Computed values

We ran LAK on tetragonal CuIr3Si4Ti2 (P-4m2) and found that its calculated energy band gap is 0.00 eV.
We ran BEEF-vdW on orthorhombic Ag3Mo4 (Fmmm) and found that its electronic DOS in a window of about ±0.2 eV centered on the Fermi energy is 0.777 states/eV per atom.